Simulation summary

| compound | case | method | remark | result |
|---|---|---|---|---|
| bare (111)-oriented nickel surface | C atom (in C2H5Zn; bonded to 3 H and C) of the adsorbed product of the step ZnEt2 → ZnEt* + Et*, adsorption density 1.20 nm⁻² | r2SCAN ΔSCF on r2SCAN+rVV10 geometries | not checked against measurements; the product may have lower forms | initial-state part of the C 1s shift (relative to C bonded to 3 H and C in gaseous ZnEt2, after adding the adsorbate-free surface's work function) 0.62 eV |
| bare (111)-oriented aluminum surface | C atom (bonded to 3 H and N; one of 2 alike) of intact adsorbed SiH3(NMe2), adsorption density 0.91 nm⁻² | r2SCAN ΔSCF on r2SCAN+rVV10 geometries | not checked against measurements | initial-state part of the C 1s shift (relative to C bonded to 3 H and N in gaseous SiH3(NMe2), after adding the adsorbate-free surface's work function) 1.36 eV |
| bare NiSi (010) substrate (Pnma axes, b < a, c) | C atom (bonded to 3 H and N; one of 4 alike) of intact adsorbed Hf(NEtMe)4, adsorption density 0.44 nm⁻² | r2SCAN ΔSCF on r2SCAN+rVV10 geometries | not checked against measurements; the thin slab distorts; the surface is metastable, as it has a lower form | initial-state part of the C 1s shift (relative to C bonded to 3 H and N in gaseous Hf(NEtMe)4, a mean over 4 such atoms, after adding the adsorbate-free surface's work function) 1.72 eV |
| bare (111)-oriented rhodium surface | C atom (bonded to 3 H and N; one of 3 alike) of intact adsorbed AlH3(NMe3), adsorption density 1.01 nm⁻² | r2SCAN ΔSCF on r2SCAN+rVV10 geometries | not checked against measurements; partly dissociated, with a bond stretched by over 18% | initial-state part of the C 1s shift (relative to C bonded to 3 H and N in gaseous AlH3(NMe3), after adding the adsorbate-free surface's work function) 2.17 eV |
| Ru(0001) surface with a 1/4 ML p(2×2) oxygen adlayer in hcp hollow sites | C atom (bonded to 2 H, N and C; C-N 1.46 Å, C-C 1.53 Å; one of 3 alike) of intact adsorbed Hf(NEtMe)4, adsorption density 0.57 nm⁻² | r2SCAN ΔSCF on r2SCAN+rVV10 geometries | not checked against measurements | initial-state part of the C 1s shift (relative to C bonded to 2 H, N and C in gaseous Hf(NEtMe)4, after adding the adsorbate-free surface's work function) 1.77 eV |